DFT results

r²SCAN+U run on F₈Ni₂Yb (C2, No. 5) finished: Yb 5d orbital occupancy per atom = 0.9, occupied Yb 5d band center relative to the valence band maximum = -3.72 eV, Yb 4f orbital occupancy per atom = 13, occupied Yb 4f band center relative to the valence band maximum = -1.11 eV, Ni 3d orbital occupancy per atom = 8.0, occupied Ni 3d band center relative to the valence band maximum = -2.80 eV
r²SCAN run on Gd₃O₁₀Os₂ (P1̄, No. 2) finished: O 2p orbital occupancy per atom = 4.8, mean energy of the filled oxygen 2p states measured from the Fermi level = -3.80 eV
r²SCAN run on AlGa₅La₁₂ (Immm, No. 71) finished: Ga 4p orbital occupancy per atom = 2.1, mean energy of the filled gallium 4p states measured from the Fermi level = -1.25 eV, Al 3p orbital occupancy per atom = 2.3, mean energy of the filled aluminum 3p states measured from the Fermi level = -1.08 eV
r²SCAN+rVV10 run on C₁₄H₁₆N₂OS (P2₁, No. 4) finished: N 2p orbital occupancy per atom = 3.3, occupied N 2p band center relative to the valence band maximum = -3.73 eV, S 3p orbital occupancy per atom = 3.8, occupied S 3p band center relative to the valence band maximum = -3.40 eV
r²SCAN+rVV10 run on Te₃Tl₂U (C2/m, No. 12) finished: Te 5s orbital occupancy per atom = 1.7, mean energy of the filled tellurium 5s states measured from the Fermi level = -10.67 eV, Te 5p orbital occupancy per atom = 4.3, mean energy of the filled tellurium 5p states measured from the Fermi level = -2.14 eV
r²SCAN run on BaGeO₃ (P1̄, No. 2) finished: Ba 5p orbital occupancy per atom = 5.9, occupied Ba 5p band center relative to the valence band maximum = -9.95 eV, Ge 4s orbital occupancy per atom = 0.5, occupied Ge 4s band center relative to the valence band maximum = -6.52 eV, Ge 4p orbital occupancy per atom = 1.0, occupied Ge 4p band center relative to the valence band maximum = -3.34 eV
r²SCAN run on Au₆CuSn (P4/mmm, No. 123) finished: Cu 3d orbital occupancy per atom = 9.8, mean energy of the filled copper 3d states measured from the Fermi level = -2.29 eV, Au 5d orbital occupancy per atom = 9.7, mean energy of the filled gold 5d states measured from the Fermi level = -4.61 eV, Sn 5s orbital occupancy per atom = 1.7, mean energy of the filled tin 5s states measured from the Fermi level = -7.37 eV
r²SCAN run on Au₅MgZn₄ (P4/mmm, No. 123) finished: Au 5d orbital occupancy per atom = 9.8, mean energy of the filled gold 5d states measured from the Fermi level = -5.13 eV, Zn 3d orbital occupancy per atom = 10, mean energy of the filled zinc 3d states measured from the Fermi level = -7.92 eV
r²SCAN run on O₂₆S₄Te₄Y₄ (P1̄, No. 2) finished: S 3p orbital occupancy per atom = 1.2, occupied S 3p band center relative to the valence band maximum = -6.28 eV, O 2p orbital occupancy per atom = 4.9, occupied O 2p band center relative to the valence band maximum = -2.53 eV
r²SCAN run on FK₅O₁₃Si₄Y₂ (P2₁/m, No. 11) finished: O 2p orbital occupancy per atom = 5.2, occupied O 2p band center relative to the valence band maximum = -2.21 eV, F 2p orbital occupancy per atom = 5.7, occupied F 2p band center relative to the valence band maximum = -3.33 eV
r²SCAN run on InO₆Sr₂Ta (Fm3̄m, No. 225) finished: In 5s orbital occupancy per atom = 0.5, occupied In 5s band center relative to the valence band maximum = -5.50 eV, In 5p orbital occupancy per atom = 0.7, occupied In 5p band center relative to the valence band maximum = -3.45 eV, Ta 5d orbital occupancy per atom = 2.4, occupied Ta 5d band center relative to the valence band maximum = -3.53 eV
r²SCAN+U run on CaFeSi4O10 (P4/ncc) finished: Fe 3d orbital occupancy per atom = 6.1, occupied Fe 3d band center relative to the valence band maximum = -3.22 eV, Si 3p orbital occupancy per atom = 0.9, occupied Si 3p band center relative to the valence band maximum = -6.42 eV, O 2p orbital occupancy per atom = 5.2, occupied O 2p band center relative to the valence band maximum = -4.43 eV
r²SCAN run on GeTaV (P4/nmm, No. 129) finished: Ta 5d orbital occupancy per atom = 4.1, mean energy of the filled tantalum 5d states measured from the Fermi level = -2.87 eV, V 3d orbital occupancy per atom = 4.0, mean energy of the filled vanadium 3d states measured from the Fermi level = -2.08 eV, Ge 4s orbital occupancy per atom = 1.3, mean energy of the filled germanium 4s states measured from the Fermi level = -10.28 eV
r²SCAN run on Zr3TiFe8 (R3m) finished: Zr 4d orbital occupancy per atom = 3.2, mean energy of the filled zirconium 4d states measured from the Fermi level = -2.40 eV, Ti 3d orbital occupancy per atom = 2.8, mean energy of the filled titanium 3d states measured from the Fermi level = -1.92 eV, Fe 3d orbital occupancy per atom = 6.7, mean energy of the filled iron 3d states measured from the Fermi level = -2.60 eV
r²SCAN+rVV10 run on KNiNpSe₃ (P2₁/m, No. 11) finished: K 3p orbital occupancy per atom = 6.0, mean energy of the filled potassium 3p states measured from the Fermi level = -14.07 eV, Ni 3d orbital occupancy per atom = 8.7, mean energy of the filled nickel 3d states measured from the Fermi level = -2.17 eV, Np 6d orbital occupancy per atom = 2.2, Np 5f orbital occupancy per atom = 4.1
r²SCAN run on As₂CaO₆Pb₂ (C2/m, No. 12) finished: As 4p orbital occupancy per atom = 1.8, occupied As 4p band center relative to the valence band maximum = -4.37 eV, O 2p orbital occupancy per atom = 5.0, occupied O 2p band center relative to the valence band maximum = -3.43 eV